Computed values

| Formula | Space group | Case | Method | Result |
|---|---|---|---|---|
| MnPtPd2 | P4/mmm | - | HSE03 | total magnetic moment per atom 1.28 μ_B/atom |
| TiMoS2Te2 | P-6m2 | +0.75% (0001) biaxial strain | rev-vdW-DF2 | volume 21.8 Å³/atom |